Computed values

DFT-r2SCAN run on C1 O1 Zr2 (space group P63/mmc) finished: volume per atom = 12.8 Å^3/atom